Calculated properties

We ran PBE on K3RbCr2O8 in P-3m1 (remark: doubtful) and found that its density is 2.596 g/cm³, its mean distance to the nearest neighbour is 1.962 Å, its lattice constant a is 6.084 Å, its lattice constant c is 8.676 Å and its mean distance from the Rb site to its 6 nearest neighbours is 2.797 Å.
We ran r2SCAN on Sr2SnRuO6 in I4/m and found that its density is 6.342 g/cm³, its mean distance to the nearest neighbour is 2.116 Å and its lattice constant a is 5.646 Å.
When MgY₂C₂ in No. 187 is calculated with r2SCAN, the density is 4.091 g/cm³, the mean distance to the nearest neighbour is 2.330 Å, the lattice constant a is 3.772 Å, the lattice constant c is 7.449 Å and the mean distance from the Y site to its 5 nearest neighbours is 2.558 Å.
When SiCO4 in P21 is calculated with r2SCAN, the density is 2.718 g/cm³, the mean distance to the nearest neighbour is 1.413 Å, the lattice constant a is 4.357 Å, the lattice constant b is 7.450 Å, the lattice constant c is 4.481 Å and the β of the conventional cell is 119.0 °.
When Pd₃CuSn₄ in No. 164 is calculated with PBE, the density is 8.748 g/cm³, the mean distance to the nearest neighbour is 2.735 Å, the lattice constant a is 4.114 Å, the lattice constant c is 11.11 Å and the mean distance from the Pd site to its 8 nearest neighbours is 2.771 Å.
We ran PBE on HfSn₃O₈ in No. 71 and found that its density is 7.243 g/cm³, its mean distance to the nearest neighbour is 2.092 Å, its lattice constant a is 6.838 Å, its lattice constant b is 6.864 Å, its lattice constant c is 12.95 Å and its mean distance from the Sn site to its 6 nearest neighbours is 2.096 Å.
When ordered Na₀.₆Li₀.₄Cl in No. 12 is calculated with PBE, the density is 2.089 g/cm³, the mean distance to the nearest neighbour is 2.679 Å, the lattice constant a is 12.92 Å, the lattice constant b is 3.849 Å, the lattice constant c is 9.521 Å and the β of the conventional cell is 119.1 °.
When ordered GeS₀.₅Se₀.₅ in No. 123 is calculated with PBEsol, the density is 5.237 g/cm³, the mean distance to the nearest neighbour is 2.729 Å, the lattice constant a is 3.859 Å, the lattice constant c is 5.458 Å and the mean distance from the Ge site to its 6 nearest neighbours is 2.729 Å.
When NbCrSi in No. 189 is calculated with PBE, the density is 6.814 g/cm³, the mean distance to the nearest neighbour is 2.480 Å, the lattice constant a is 6.638 Å, the lattice constant c is 3.314 Å and the mean distance from the Cr site to its 4 nearest neighbours is 2.441 Å. Experiment gives NbCrSi (P-62m) a density of 6.6 g/cm³ (Fe2P type, direct density measurement) and a = 6.597, c = 3.354 Å (Fe2P type).
We ran PBEsol on Fe5B2Si in I4/mcm and found that its density is 7.291 g/cm³, its mean distance to the nearest neighbour is 2.084 Å, its lattice constant a is 5.445 Å, its lattice constant c is 10.11 Å and its mean distance from the Fe site to its first shell of neighbours is 2.327 Å. In experiments on it, a = 5.54, c = 10.32 Å (Cr5B3 type).
When Ga₄TeSeS₂ in No. 8 is calculated with r2SCAN, the density is 4.695 g/cm³ and the mean distance to the nearest neighbour is 2.489 Å.
When Ni₅CuSe₆ in No. 148 is calculated with PBE, the density is 7.282 g/cm³, the mean distance to the nearest neighbour is 2.496 Å, the lattice constant a is 6.473 Å, the lattice constant c is 15.66 Å and the mean distance from the Ni site to its 8 nearest neighbours is 2.537 Å.